First-principles data

Q: What does r2SCAN give for the (100) surface of BaGd2PdO5 (space group P4/mbm) (ending in Gd over 2 O)?
A: The γ_surf is 1.57 J/m2.

Q: What does r2SCAN give for the (100) surface plane of Pd5B2 (space group No. 15) (terminated by half a plane of Pd, with Pd and B beneath)?
A: The γ_surf is 1.58 J/m2.

Task: estimate the r2SCAN result for the (001) surface plane of ordered TiGe0.75Si0.25 (space group No. 11) (Ge-terminated, with Ti beneath).
Answer: γ_surf 2.13 J/m2

Q: What does r2SCAN give for the (10-10) surface plane of La5RuPb3 (space group No. 193) (Pb-terminated, with La beneath)?
A: The γ_surf is 0.86 J/m2.

Task: estimate the r2SCAN result for the (101) surface plane of NbVO5 (space group No. 62) (terminated by half a plane of O, with Nb beneath).
Answer: γ_surf 0.77 J/m2

Q: What does r2SCAN give for the (100) surface of AgSnVO5 (space group C2/c) (ending in O over O and AgSnVO)?
A: The γ_surf is 0.55 J/m2.

Q: What does r2SCAN give for the (101) surface plane of melilite-type Ba2ZnGe2O7 (terminated by O (out of GeO), with Ba, 2 O, Ge (out of GeO) and ZnO beneath)?
A: The γ_surf is 0.81 J/m2.

Task: estimate the r2SCAN result for the (100) surface plane of FePS (space group No. 14) (S-terminated, with Fe beneath).
Answer: γ_surf 1.04 J/m2

Q: What does r2SCAN give for the (110) surface plane of ZnSc2S4 thiospinel (terminated by half a plane of ScS2, with ZnScS2 beneath)?
A: The γ_surf is 0.95 J/m2.

Task: estimate the r2SCAN result for the (10-11) surface of Y5In3 (space group P63/mcm) (ending in Y over In).
Answer: γ_surf 1.13 J/m2

Task: estimate the r2SCAN result for the (010) surface plane of litidionite (KNaCuSi4O10) (O-terminated, with O beneath).
Answer: γ_surf 0.60 J/m2

Q: What does r2SCAN give for the (111) surface plane of ZnSc2O4 (space group No. 227) (terminated by half a plane of Sc, with Zn beneath)?
A: The γ_surf is 1.56 J/m2.

Q: What does r2SCAN give for the (0001) surface of δ-Pd2Al3 (space group P-3m1) (ending in Al over Pd)?
A: The γ_surf is 1.60 J/m2.

Task: estimate the r2SCAN result for the (21-30) surface plane of hexagonal potassium hexafluorosilicate (F-terminated, with F, half a plane of F, half a plane of K, half a plane of F, F, KSi and F beneath).
Answer: γ_surf 0.33 J/m2

Task: estimate the r2SCAN result for the (101) surface plane of Ho(TeO3)Cl (space group No. 62) (O-terminated, with Te and Cl beneath).
Answer: γ_surf 0.55 J/m2

Task: estimate the r2SCAN result for the (20-1) surface plane of Pd3Te4 (space group No. 12) (Te-terminated, with Pd beneath).
Answer: γ_surf 0.26 J/m2

Q: What does r2SCAN give for the (001) surface plane of chromium tetraphosphide (space group No. 15) (terminated by 2 P, with Cr beneath)?
A: The γ_surf is 0.60 J/m2.

Q: What does r2SCAN give for the (100) surface plane of In2AlP3 (space group No. 119) (In2AlP3-terminated, with In2AlP3 beneath)?
A: The γ_surf is 0.81 J/m2.

Task: estimate the r2SCAN result for the (201) surface plane of La2Rh2In (space group No. 127) (Rh-terminated, with La beneath).
Answer: γ_surf 0.88 J/m2

Q: What does r2SCAN give for the (001) surface plane of Ru2O5 (space group No. 15) (O-terminated, with O beneath)?
A: The γ_surf is 1.43 J/m2.

Task: estimate the r2SCAN result for the (112) surface of La5Si3 (space group I4/mcm) (ending in half a plane of La over La).
Answer: γ_surf 0.90 J/m2

Q: What does r2SCAN give for the (110) surface plane of Ba2Pt3O8 (space group No. 12) (O-terminated, with O and Ba beneath)?
A: The γ_surf is 0.91 J/m2.

Task: estimate the r2SCAN result for the (100) surface of ErPdP (space group Pnma) (ending in Er over Pd).
Answer: γ_surf 1.69 J/m2

Task: estimate the r²SCAN+rVV10 result for the (001) surface plane of Ag3SnSe2S2 (space group No. 5) (terminated by half a plane of Ag, with Se beneath).
Answer: γ_surf 0.45 J/m2

Task: estimate the r2SCAN result for the (110) surface plane of Mn5GaSe8 (space group No. 216) (terminated by MnSe (out of MnSe2), with Se (out of MnSe2) and Mn3GaSe4 beneath).
Answer: γ_surf 0.72 J/m2

Task: estimate the r2SCAN result for the (001) surface plane of TbNiGa (space group No. 62) (Tb-terminated, with Ni beneath).
Answer: γ_surf 1.66 J/m2

Q: What does r2SCAN give for the (001) surface plane of Ca5Au3 (space group No. 140) (terminated by half a plane of Au, with 2 Ca beneath)?
A: The γ_surf is 0.58 J/m2.

Q: What does r2SCAN give for the (111) surface plane of L21 Co2FeAl (terminated by half a plane of Fe, with Co beneath)?
A: The γ_surf is 3.08 J/m2.

Task: estimate the r2SCAN result for the (0001) surface of β-Si3N4 (space group P63/m) (ending in Si3N4 over Si3N4).
Answer: γ_surf 3.01 J/m2
Experimentally, Si3N4 (phase not stated) has a mean surface energy of 1.8 J/m² (clean powder).

Q: What does r2SCAN give for the (100) surface of Zr3AsN (space group Cmcm) (ending in Zr3AsN over Zr3AsN)?
A: The γ_surf is 2.05 J/m2.

Task: estimate the r²SCAN+U result for the (11-20) surface plane of La3Mn2Sb3O14 (space group No. 166) (terminated by half a plane of La2Sb2, with 2 O beneath).
Answer: γ_surf 1.45 J/m2

Task: estimate the r²SCAN+rVV10 result for the (100) surface of BaSrZnAs2 (space group Cmc21) (ending in BaSrZnAs2 over BaSrZnAs2).
Answer: γ_surf 0.97 J/m2